According to r²SCAN, a neutral Ta monovacancy in C40 TaSi2 (P6422) (Ta-rich conditions) has a formation energy of 3.5 eV.